Computed values

The ligand transfer F* + SiCl4 → Cl* + SiFCl3, which hands Cl to a top Si atom (originally bonded to 3 O and 1 F) on (101) surface of α-cristobalite SiO$_{2}$ with 4.9 F/nm² (1.63 nm² cell) was studied in r²SCAN+rVV10 (remark: this method missed its lab check on barriers), where its reaction barrier with respect to the adsorbed reactant equals 2.12 eV, its saddle-point energy relative to the separated reactants equals 1.75 eV, its backward barrier from the adsorbed product state equals 2.15 eV and its overall barrier including desorption (largest rise from any state to a later one) equals 2.12 eV.
Within r²SCAN + transition-state theory with r²SCAN vibrations, interstitial Al in PtAl2 (Fm-3m) (remark: this method missed its lab check on diffusion in compounds) is found to have a log10 D$_{d}$ (D$_{d}$ in cm²/s, diffusivity of the defect itself, T = 300 °C) of -13.4.
Within PBEsol + transition-state theory with r²SCAN vibrations, Al8Mo3 (C2/m) (0.2 at.% excess Al, cell with β = 101°) (remark: the same calculation in r2SCAN missed its lab check on diffusion in compounds; a lower path may exist) is found to have an E$_{a}$(D$_{f}$.u., ∥ c, 300 °C) for net transport of whole formula units, non-tracer of 4.53 eV, a lg(D$_{∥c}$/(cm²/s)) for net, non-tracer transport of complete formula units, T = 100 °C of -61.4, a lg(D$_{∥c}$/(cm²/s)) for net, non-tracer transport of complete formula units, T = 300 °C of -40.0 and a lg(D$_{∥c}$/(cm²/s)) for net, non-tracer transport of complete formula units, T = 400 °C of -34.1.
TaN (Fm$\bar{3}$m, no. 225) (in tension along [110], other stresses relaxed) was studied in DFT (r2SCAN) (remark: in r2SCAN the structure is unstable, or nearly so, even before it's strained), where its transverse strain along [001] at 1% tensile strain equals 0.0 %, its transverse strain along [001] at 2.5% tensile strain equals -0.1 %, its transverse strain along [001] at 5% tensile strain equals -0.5 %, its transverse strain along [001] at 6.2% tensile strain equals -0.6 %, its transverse strain along [001] at 6.9% tensile strain equals -0.7 % and its transverse strain along [001] at 7.2% tensile strain equals -0.7 %.
Within DFT (r2SCAN), wurtzite AlN co-doped with Ca (8.33% of cation sites) and Si (8.33% of cation sites) ((0001) film at +1% biaxial strain, one quasi-random Al40Ca4Si4N48 cell) (remark: the same calculation in r2SCAN+rVV10 missed its lab check) is found to have a kt² of 9.1 %.
Within PBE0-D3(BJ)/SMD//B3LYP-D4, the aqueous cleavage of the Si-O bond of Si(OH)-O at a corner of the prism Si6O9, on the edge between its two triangles, whose other corners bear H (a cluster model of SiO2) by HF2⁻ (3 further explicit waters, etchant at 1 mol/L, associative path) (remark: this method missed its lab check; in ωB97M-V/SMD it lies below a neighboring minimum, so is no barrier from that side) is found to have a free energy of the third transition state (Si-O bond breaking with hydrogen transfer) with respect to the isolated reactants at 25 °C of 50.4 kJ/mol.
gaseous CrO (name: chromium monoxide) was studied in B2GP-PLYP-D3(BJ)//ωB97X-D3(BJ) (remark: not checked against measurements; a ground state's spin is unsure; spin-contaminated), where its vertical detachment energy (VDE) of the anion equals 1.78 eV.
Within HSE06 on r²SCAN geometries, an O atom (bonded to 1 In and 2 Ga; 3.92 Å from the defect) at interstitial H (charge +1; as a hydroxyl; nearest metals Ga at 2.4 Å, Ga at 2.5 Å, Zn at 2.9 Å, Zn at 3.1 Å and Ga at 3.2 Å) in low-density a-InGaZnO$_{4}$ (ρ = 5.24 g/cm³) (remark: such values missed their lab check; a learned potential made the glass) is found to have a nuclear quadrupole coupling constant C_Q of ¹⁷O of 5.07 MHz.
Within ωB97M(2)//PBE0-D3(BJ), the gas-phase reaction SiMe2(OMe)2 + HF → SiMe2F(OMe) + MeOH (remark: not checked against measurements; the barrier from the reactants' complex may be much higher) is found to have a one-step enthalpic barrier at 298 K, measured from the isolated reactants of 56.3 kJ/mol.
A Si–C defect pair (Si$_\text{N}$–C$_\text{N}$) in beta-Si$_{3}$N$_{4}$ (P6$_{3}$/m, no. 176) (charge 0, on the N site with 3 Si at 1.73 Å, atom: Si with 1 C at 1.93 Å and 3 Si at 2.17 Å, part of the defect) was studied in HSE06 ΔSCF on r²SCAN geometries (remark: such values missed their lab check; the frozen core may make Si's shifts 10 to 20% too large), where its ΔBE(Si 2p) vs. defect-free bulk equals -3.66 eV.
Within scalar-relativistic MP2, a single gas-phase pair of neutral Cl and Tc atoms (lowest electronic state found, relative to the separate atoms) (remark: not checked against measurements) is found to have a potential energy of interaction with the atoms 1.3 Å apart of 26.26 eV, a potential energy of interaction with the atoms 1.4 Å apart of 15.89 eV, a potential energy of interaction with the atoms 1.5 Å apart of 9.141 eV, a potential energy of interaction with the atoms 1.6 Å apart of 4.129 eV and a potential energy of interaction with the atoms 1.8 Å apart of -1.063 eV.
Within r²SCAN+rVV10//rev-vdW-DF2, Al(CH2CHCH2)I2 adsorbed on Al/Ni-terminated NiAl(110) (remark: the same calculation in rev-vdW-DF2 missed its lab check on binding energies; a bond is so stretched that an adsorbate may be little more than its pieces; some starts fell apart, so it may be short-lived) is found to have a harmonic ΔG$_{ads}$ at 200 °C, 10 Pa of -1.15 eV, a harmonic ΔG$_{ads}$ at 300 °C, 10 Pa of -0.86 eV and a harmonic ΔG$_{ads}$ at 400 °C, 10 Pa of -0.58 eV.